Task: estimate the r²SCAN result for Ta solute in C1 Zr1 (Fm3̄m) (rich limits from the elemental reference phases or the onset of spontaneous vacancy formation, neglecting secondary compound phases) (remark: this method missed its lab check; this route is in doubt).
Answer: equilibrium activation energy of diffusion by Zr vacancies, from its most stable site (Zr-rich) 12.65 eV and equilibrium activation energy of diffusion by Zr vacancies, from its most stable site (C-rich) 11.51 eV